Calculated properties

According to HSE06, the hydrogen interstitial paired with a sulfur substitutional on oxygen (H(i)–S(O)) in monoclinic HfO2 (charge 0, spin 1/2, on the O site with 3 Hf at a mean 2.08 Å, about C1 symmetry, nucleus: O with 3 Hf at 2.05 to 2.11 Å and 1 H at 2.31 Å, 2.31 Å from the atom with the most spin) (remark: this charge is never the stable one) has an integrated p spin density inside the atomic PAW sphere of 0.012 electrons.
At the HSE06 on r2SCAN+rVV10 geometries level, rock salt Zn0.67Mg0.33O with Ca on 16.7% of the cation sites (stress-free, one quasi-random Zn24Mg16Ca8O48 cell) (remark: not checked against measurements) shows a VBM position with the wurtzite VBM as zero, anion-aligned of 0.42 eV and a CBM offset from the wurtzite phase with alignment at the anions of 0.61 eV.
At the DD-r2SCAN level, an yttrium substitutional on germanium paired with a nitrogen substitutional on oxygen (Y(Ge)–N(O)) in alpha-quartz GeO2 (in its lowest form at each charge) (remark: the pair may not be bound; the supercell may bias an open shell's anisotropy; not checked against measurements) shows a rate of change of the formation energy with equibiaxial tensile strain in (001), charge -1, Fermi level at the top of the valence band of -88 meV/%, a strain derivative of the defect formation energy for uniaxial stress along [100] (tensile strain positive), charge state -1, EF at the VBM, minimum over defect orientations of -64 meV/% and an upper limit over orientations of the formation energy vs. tensile strain slope, uniaxial stress along [100], charge -1, Fermi energy at the valence band edge of 22 meV/%.
According to r2SCAN ΔSCF, Zr on La's site next to a vacancy of O in hexagonal La2O3 [P-3m1] (charge +1, on the O site with 6 La at 2.73 Å, atom: O with 1 Zr at 2.23 Å, 4 La at 2.68 to 2.80 Å and 2 O at 2.78 to 2.80 Å, 2.2 Å from the defect) (remark: such values missed their lab check) has an O 1s binding energy shift with respect to the corresponding site in the pristine bulk of 0.26 eV, an O 1s core-level shift with respect to the site-averaged pristine bulk value of 0.00 eV, an initial-state O 1s binding-energy shift with respect to the corresponding site in the pristine crystal of 0.28 eV and a screening contribution to the O 1s binding-energy shift with respect to the corresponding site in the pristine crystal of -0.02 eV.
At the HSE06-D3(BJ)//r2SCAN+rVV10 level, the reaction BaCl* + F* → Ba vacancy + BaFCl(g) at a top Ba atom (originally bonded to 7 F) on BaF2(111) (1.48 nm² cell) (remark: not checked against measurements) shows an energy required for desorption of the etch product of 5.97 eV.
According to r2SCAN, Cu1 I1 [F-43m, cubic] (in tension along [100], other stresses relaxed) (remark: past the first instability in r2SCAN) has a transverse strain perpendicular to the loading direction and to [010] at 45% tensile strain of -9.8 %, a transverse strain perpendicular to the loading direction and to [010] at 47.5% tensile strain of -10.0 %, a transverse strain perpendicular to the loading direction and to [010] at 50% tensile strain of -10.1 %, a transverse strain perpendicular to the loading direction and to [010] at 52.5% tensile strain of -10.1 %, a transverse strain perpendicular to the loading direction and to [010] at 55% tensile strain of -10.2 % and a transverse strain perpendicular to the loading direction and to [010] at 57.5% tensile strain of -10.3 %.
According to r2SCAN+rVV10, the band of the rock of CH3 bonded to Si (mixed with the bend of OH bonded to Al; the higher in wavenumber of 2 such; 4 modes per cell) at the reacting site after the step O-H* + SiMe3(NMe2) → O-SiMe3* + HNMe2 on (10-10) face of AlN whose topmost Al atoms each carry one OH and whose topmost N atoms each carry one H (0.9 nm² cell) (remark: the product may have lower forms) has a fraction of the band's vibrational character from the assigned motion of 61 %.
At the HSE06 level, an interstitial O2 molecule in amorphous Ga-Zn oxide (Ga:Zn = 1:2) (at a site beside a void where it rests at charge 0 as a triplet O2 molecule, with O bonded to no metal, and O bonded to Zn at 2.49 Å) (remark: a learned potential made the glass; not checked against measurements, and a related check on crystals missed; one site in one model) shows a trap depth Ec − Et (0/2-) of 0.66 eV, a trap depth Ec − Et (0/-) of 0.71 eV and a trap depth Ec − Et (-/2-) of 0.61 eV.
At the HSE06 level, a titanium substitutional on tin (Ti(Sn)) in rutile SnO2 (net spin 1 μB at charge +1 and 0 μB at charge 0) shows a trap level Et − Ev (+/0) of 0.28 eV and a trap depth Ec − Et (+/0) of 2.58 eV.
At the TASK on r2SCAN geometries level, H-doped α-Ga2O3 (space group R-3c), 1.04% H on the O sublattice, 6.5×10²⁰ cm⁻³ (periodic array of neutral dopants, at the undoped r2SCAN lattice, no spin-orbit coupling) (remark: not checked against measurements) shows a band velocity renormalization v/v_undoped at the Fermi surface (corrected for Brillouin-zone folding) of 0.86, a band-unfolding weight on the Fermi surface of 85 %, a H-projected weight of the band at EF of 0.4 % and a projected weight of the undoped band on the atom to be replaced, at the Fermi surface of 0.5 %.
At the PBE0-D3(BJ)//ωB97X-D3(BJ) level, the abstraction reaction NH2 + Sb(N(CH3)2)3 → Sb(CH3NCH2)(N(CH3)2)2 + NH3 (gas phase) shows a heat of reaction ΔH at 298 K of -72.5 kJ/mol.
According to r2SCAN+rVV10, the etch step (*Si)2SiBr2 → the surface without it + SiBr2(g) (SiBr2 leaving; once the site has reacted with 1 HBr) on H/Si(100)-(2×1) with H-Si-Si-H dimers (1.18 nm² cell) (remark: its k-points omit Γ, so the gap may be too wide) has a slab HOMO energy vs. vacuum before the reaction step of -5.41 eV, an E_LUMO (slab, before reaction, vs. vacuum) of -3.68 eV, a top of the slab's occupied states relative to vacuum at the end of the step, with any evolved gas removed of -5.36 eV and a lowest unoccupied orbital energy ε_LUMO of the slab relative to E_vac (post-step, any volatile product removed) of -4.35 eV.
At the r2SCAN level, a niobium substitutional on indium (Nb(In)) in Al3 In1 P4 [P-43m, cubic] (an ordered alloy) shows a Bader charge on Nb for defect charge state q = +2 of 1.63 e, a Bader charge on Nb for defect charge state q = +1 of 1.51 e and a Bader charge on Nb for defect charge state q = 0 of 1.34 e.
At the rev-vdW-DF2 level, an ordered monolayer of the carboxylic acid C7H6O2 (R-COOH → RCOO* + ½ H2, R = phenyl) on adsorbate-free RuAl(110) (3.99 molecules per nm², 2 per cell) (remark: r2SCAN+rVV10's magnetism here may be an artefact) shows a mean molecule–substrate bond count of 2.5 per molecule, an average adsorbate–substrate bond length d(O–Ru) of 2.23 Å and an O–Al adsorption bond length (O of the molecule, Al of the surface) of 1.93 Å.
According to r2SCAN, indium hopping between interstitial positions in C1 Hf1 [Fm-3m, cubic] has a QB(In, TS) from Bader charge analysis of 0.62 e, a transition-state indium magnetic moment of 0 μB, a transition-state relaxation volume of 29.9 Å3, a nearest indium-carbon distance at the transition state of 1.99 Å and a nearest indium-hafnium distance at the transition state of 2.34 Å.
At the ωB97M-V//r2SCAN+rVV10 level, EtOH adsorbed on β-Si3N4(0001) with 6.0 Si-H and 6.0 NH per nm² (coverage 0.67 per nm², intact) (remark: not checked against measurements) shows an adsorption energy (negative if bound) of -0.55 eV.
According to ωB97M-V/SMD//B3LYP-D4, the breaking by HF2⁻, in water, of the Ge-Ge bond of a corner Ge(OH)-Ge on a ten-atom germanium cage capped with H (a (111)-face cluster model of germanium) (3 further explicit waters, etchant at 1 mol/L, associative path) (remark: this method missed its lab check; the change with temperature is unreliable; ωB97M-V's barriers for Ge and SiGe are far above those from measured etch rates) has a Gibbs energy of activation at 80 °C taken as the largest increase from the reactants or any preceding minimum of 141.5 kJ/mol and a base-10 logarithm of the per-bond Eyring rate in s⁻¹ at 80 °C and an etchant concentration of 1 mol L⁻¹ of -8.1.
At the harmonic transition-state theory on optB88-vdW//rev-vdW-DF2 level, the reaction MoCp(CO)2(NO)* → MoCp(CO)2* + NO* on Mo(110) precovered with 6.8 O per nm² (1.75 nm² cell) (remark: the same calculation in rev-vdW-DF2 missed its lab check on clean surfaces' barriers; only an estimate, as no saddle converged; may be too fast, as any rise to the separated fragments isn't counted) shows a log10(sr) at 300 °C, with sr the reactive sticking coefficient without blocking by the layer of 0.0.
At the r2SCAN-D4//ωB97X-D3(BJ) level, the gas-phase dissociative ionization e⁻ + Cu(acac)(NMe3) → Cu(acac) + NMe3⁺ + 2 e⁻ (acac: acetylacetonato) (remark: not checked against measurements) shows a thermochemical onset at 0 K of 8.91 eV.
At the r2SCAN with HSE06 band edges level, an yttrium substitutional on titanium (Y(Ti)) in anatase TiO2 (remark: a further charge may be stable; this method missed its lab check) shows a highest stable charge state of 2 e and a minimum stable charge state of -1 e.
At the HSE06 level, N on O's site near the interface of amorphous HfO2 on amorphous In3GaZn2O8 (0.5 Å into the amorphous In3GaZn2O8 from interface 1) (remark: one site in one model; a metastable level; the glass itself may hold the carrier; includes a wider rearrangement of the stack; this method missed its lab check) shows a thermodynamic charge-state transition energy (+3/+2) measured from the valence band top of amorphous In3GaZn2O8 of 1.65 eV and a thermodynamic charge-state transition energy (+2/+1) measured from the valence band top of amorphous In3GaZn2O8 of 1.54 eV.
According to HSE06 ΔSCF, a Si atom (bonded to 4 O at 1.57 to 1.79 Å; 2.8 Å from the defect's centre; 5.0 Å into the amorphous SiO2 from the interface at the C face (000-1) of 4H-SiC) at an O vacancy (charge +2; 2.3 Å into the amorphous SiO2 from the interface at the C face (000-1) of 4H-SiC) in a stack of nitrided 4H-SiC/SiO2 stack with (0001) and (000-1) interfaces (remark: atoms' shifts narrowly missed their lab check; one small model of the interface; the frozen core made Si's shifts 12% too large in test molecules; not converged with the cell's size) has a defect-induced shift in the Si 2p binding energy of the same atom of 2.04 eV.
According to r2SCAN+rVV10, wurtzite-structure AlN containing 16.7 at.% beryllium and 16.7 at.% titanium relative to total cations (stress-free, one quasi-random Al32Be8Ti8N48 cell, uniform polarization reversal through the layered hexagonal structure) (remark: not checked against measurements) has a polarization reversal barrier of 136.6 meV per formula unit, a ΔE(reversed − initial), same dopant site occupancy of -0.4 meV per formula unit and a half the switched polarization along c of 129.0 μC/cm².
At the rev-vdW-DF2 + harmonic transition-state theory level, diffusion of subsurface H toward the stepped Rh(211) surface (the most weakly bound atom of an adsorbed layer of 9.9 H atoms/nm² (7 per cell), with the others left on the surface, from its most stable site up to 2.15 Å deep to that on the surface, no tunneling) (remark: not checked against measurements; the saddle leads to a state with another adatom moved) shows a log10 k (k in s⁻¹) at 200 °C of 10.2, a log10 k (k in s⁻¹) at 300 °C of 10.7 and a log10 k (k in s⁻¹) at 400 °C of 11.0.